{"formula": "Hf₃PtSe₈", "sg": "P-3m1", "case": "neutral Hfᵢ center, 36-atom cell", "xc": "HSE06+D3(BJ)", "theoretical gap between filled and empty levels [eV]": 0.000}
{"formula": "ordered CdS₀.₈₇₅Se₀.₁₂₅", "sg": "R3m", "case": "neutral Hᵢ center, 48-atom cell", "xc": "HSE", "theoretical gap between filled and empty levels [eV]": 0.000}
{"formula": "Ga₃AlN₂P₂", "sg": "Amm2", "case": "Zn_Ga center (site 1 of 2), 1 in 18", "xc": "HSE", "theoretical gap between filled and empty levels [eV]": 0.000}
{"formula": "ZrPtS₃Te", "sg": "P3m1", "case": "As_S center (site 3 of 3), 3.7% As", "xc": "SCAN+rVV10", "theoretical gap between filled and empty levels [eV]": 0.000}
{"formula": "MgZn5Te6", "sg": "P3m1", "case": "Sb substituting for Te (site 5 of 6), 1 in 18", "xc": "rSCAN", "theoretical gap between filled and empty levels [eV]": 0.000}
{"formula": "Sc₆AlN₇", "sg": "R-3m", "case": "C_N center (site 1 of 4), 14.3% C", "xc": "r2SCAN+D3(BJ)", "theoretical gap between filled and empty levels [eV]": 0.000}
{"formula": "Ga3Al5N4P4", "sg": "Pm", "case": "neutral P vacancy (site 1 of 4), 32-atom cell", "xc": "r²SCAN", "theoretical gap between filled and empty levels [eV]": 0.000}
{"formula": "CoPtF6", "sg": "P-31c", "xc": "AM05", "theoretical gap between filled and empty levels [eV]": 0.000}
{"formula": "stannite Cu₂CdSiTe₄", "case": "Co_Cu center, 1 in 8", "xc": "GGA-PBEsol", "theoretical gap between filled and empty levels [eV]": 0.000}
{"formula": "InSiTe3", "sg": "P-31m", "case": "Au substituting for In, 1 in 6", "xc": "r2SCAN+rVV10", "theoretical gap between filled and empty levels [eV]": 0.000}
{"formula": "SnGeSb4Te8", "sg": "Pm", "xc": "rVV10", "theoretical gap between filled and empty levels [eV]": 0.164}
{"formula": "scheelite-type BaMoO4", "sg": "I41/a", "case": "Pb substituting for Mo, 1 in 4", "xc": "RS-DDH", "theoretical gap between filled and empty levels [eV]": 3.937, "net spin moment of the cell [μB]": 2, "largest spin moment on one atom [μB]": 0.758}
{"formula": "copper(II) tantalate (CuTa₂O₆)", "sg": "Immm", "xc": "HISS", "theoretical gap between filled and empty levels [eV]": 3.992, "largest spin moment on one atom [μB]": 0.787}
{"formula": "johachidolite (CaAlB₃O₇)", "case": "neutral V_B center (site 1 of 2), 48-atom cell", "xc": "CAM-B3LYP", "theoretical gap between filled and empty levels [eV]": 4.810, "net spin moment of the cell [μB]": 3, "largest spin moment on one atom [μB]": 0.588}
{"formula": "In4P3Sb", "sg": "R3m", "case": "neutral Sb vacancy, 32-atom cell", "xc": "HSE", "theoretical gap between filled and empty levels [eV]": 0.000}
{"formula": "cubic antiperovskite Sr₃SnO", "case": "As_Sn center, 1 in 7", "xc": "r2SCAN+rVV10", "theoretical gap between filled and empty levels [eV]": 0.000}
{"formula": "Rb₂NiF₄", "sg": "I4/mmm", "case": "Fe_Ni center, 1 in 4", "xc": "HSE", "theoretical gap between filled and empty levels [eV]": 3.525, "net spin moment of the cell [μB]": 2, "largest spin moment on one atom [μB]": 3.558}
{"formula": "cooperite (platinous sulfide)", "case": "Sn_Pt center, 1 in 16", "xc": "r2SCAN+rVV10", "theoretical gap between filled and empty levels [eV]": 0.000}
{"formula": "BaWO4", "sg": "C2/c", "case": "Co substituting for W, 1 in 4", "xc": "BLYP", "theoretical gap between filled and empty levels [eV]": 0.053}
{"formula": "InAl₅P₃Sb₃", "sg": "P3m1", "case": "Zn_In center, 1 in 4", "xc": "mBEEF", "remark": "doubtful: the moment doesn't fit the electron count, so bands are partly filled on this k-mesh", "theoretical gap between filled and empty levels [eV]": 0.000}
{"formula": "Ga₃Al₂N₂P₃", "sg": "I-4m2", "case": "neutral Ga_Al center, 50-atom cell", "xc": "GGA-PBEsol", "theoretical gap between filled and empty levels [eV]": 0.000}
{"formula": "Hg₆ZnSe₃Te₄", "sg": "Cm", "case": "neutral Se_Hg center (site 5 of 6), 42-atom cell", "xc": "HISS+SOC", "theoretical gap between filled and empty levels [eV]": 0.057}
{"formula": "RbK₂Mn₂F₇", "sg": "I4/mmm", "case": "Fe_Mn center, 1 in 4", "xc": "GGA-PBEsol", "remark": "not the ground state", "theoretical gap between filled and empty levels [eV]": 0.267}
{"formula": "Sc₅In₂GaN₈", "sg": "Cm", "case": "neutral V_In center (site 2 of 2), 32-atom cell", "xc": "PBE0", "theoretical gap between filled and empty levels [eV]": 0.000, "largest spin moment on one atom [μB]": 0.442}